* substitutional nitrogen impurity (N_O) in amorphous InGaZnO4 prepared by melt quenching at 3 K/ps, charge +1, as N bonded to an O, with O bonded to Ga at 1.87 Å, In at 2.36 Å, and N bonded to Zn at 1.95 Å, In at 2.15 Å, In at 2.31 Å: DFT (r2SCAN) (remark: a learned potential made the glass) r(O–N) 1.547 Å, highest harmonic vibrational frequency of the defect atoms (host fixed) 736 cm^-1, net Bader charge of that oxygen atom -0.92 e, net Bader charge of that nitrogen atom -0.86 e
* nitrogen substituting for oxygen in amorphous indium zinc oxide with In:Zn = 1:3, charge +1, as N bonded to an O, with O bonded to Zn at 1.97 Å, Zn at 2.03 Å, Zn at 2.13 Å, and N bonded to Zn at 2.00 Å, Zn at 2.03 Å, In at 2.13 Å: DFT (r2SCAN) (remark: a learned potential made the glass) r(O–N) 1.553 Å, highest harmonic vibrational frequency of the defect atoms (host fixed) 716 cm^-1, net Bader charge of that oxygen atom -0.92 e, net Bader charge of that nitrogen atom -0.88 e
* O-site N dopant in amorphous InGaZnO (In/Ga/Zn = 1/4/1), charge +1, as N bonded to an O, with O bonded to Ga at 1.88 Å, Zn at 2.05 Å, and N bonded to Zn at 1.85 Å, Ga at 1.85 Å: DFT (r2SCAN) (remark: a learned potential made the glass) r(O–N) 1.505 Å, highest harmonic vibrational frequency of the defect atoms (host fixed) 821 cm^-1, net Bader charge of that oxygen atom -0.89 e, net Bader charge of that nitrogen atom -0.83 e
* N on O's site in amorphous Ga-Zn oxide (Ga:Zn = 1:2), charge +1, as N bonded to an O, with O bonded to Ga at 1.93 Å, Zn at 2.00 Å, Zn at 2.34 Å, and N bonded to Zn at 1.92 Å, Zn at 1.95 Å, Zn at 1.97 Å: DFT (r2SCAN) (remark: a learned potential made the glass) r(O–N) 1.557 Å, highest harmonic vibrational frequency of the defect atoms (host fixed) 749 cm^-1, net Bader charge of that oxygen atom -0.93 e, net Bader charge of that nitrogen atom -0.87 e
* N on O's site in amorphous In-Ga-Zn oxide (In:Ga:Zn = 3:1:1), charge +1, as N bonded to an O, with O bonded to In at 2.10 Å, Zn at 2.13 Å, In at 2.25 Å, and N bonded to Ga at 1.92 Å, Zn at 2.11 Å, In at 2.26 Å: DFT (r2SCAN) (remark: a learned potential made the glass) r(O–N) 1.520 Å, highest harmonic vibrational frequency of the defect atoms (host fixed) 821 cm^-1, net Bader charge of that oxygen atom -0.91 e, net Bader charge of that nitrogen atom -0.92 e
* O-site N dopant in amorphous InGaZnO (In/Ga/Zn = 3/1/2), charge +1, as N bonded to an O, with O bonded to In at 2.19 Å, In at 2.24 Å, In at 2.52 Å, and N bonded to Ga at 1.90 Å, Zn at 1.96 Å, In at 2.19 Å: DFT (r2SCAN) (remark: a learned potential made the glass) r(O–N) 1.509 Å, highest harmonic vibrational frequency of the defect atoms (host fixed) 800 cm^-1, net Bader charge of that oxygen atom -0.89 e, net Bader charge of that nitrogen atom -0.90 e
* N on O's site in amorphous In-Ga-Zn oxide (In:Ga:Zn = 1:2:1), charge +1, as N bonded to an O, with O bonded to Ga at 1.83 Å, Zn at 2.04 Å, and N bonded to Zn at 1.92 Å, Ga at 1.96 Å, In at 2.35 Å: DFT (r2SCAN) (remark: a learned potential made the glass) r(O–N) 1.547 Å, highest harmonic vibrational frequency of the defect atoms (host fixed) 802 cm^-1, net Bader charge of that oxygen atom -0.92 e, net Bader charge of that nitrogen atom -0.90 e
* O-site N dopant in amorphous InGaZnO (In/Ga/Zn = 2/1/2), charge +1, as N bonded to an O, with O bonded to Zn at 1.99 Å, Ga at 2.11 Å, Ga at 2.19 Å, and N bonded to Zn at 2.02 Å, In at 2.14 Å, In at 2.17 Å: DFT (r2SCAN) (remark: a learned potential made the glass) r(O–N) 1.519 Å, highest harmonic vibrational frequency of the defect atoms (host fixed) 768 cm^-1, net Bader charge of that oxygen atom -0.92 e, net Bader charge of that nitrogen atom -0.87 e
* O-site N dopant in amorphous InGaZnO (In/Ga/Zn = 2/1/1), charge +1, as N bonded to an O, with O bonded to In at 2.11 Å, Zn at 2.15 Å, and N bonded to Ga at 1.90 Å, Ga at 2.02 Å, In at 2.13 Å: DFT (r2SCAN) (remark: a learned potential made the glass) r(O–N) 1.505 Å, highest harmonic vibrational frequency of the defect atoms (host fixed) 830 cm^-1, net Bader charge of that oxygen atom -0.88 e, net Bader charge of that nitrogen atom -0.91 e
* nitrogen substituting for oxygen in amorphous In2O3, charge +1, as N bonded to an O, with O bonded to In at 2.15 Å, In at 2.36 Å, In at 2.59 Å, and N bonded to In at 2.12 Å, In at 2.25 Å, In at 2.25 Å: DFT (r2SCAN) (remark: a learned potential made the glass) r(O–N) 1.530 Å, highest harmonic vibrational frequency of the defect atoms (host fixed) 746 cm^-1, net Bader charge of that oxygen atom -0.87 e, net Bader charge of that nitrogen atom -0.88 e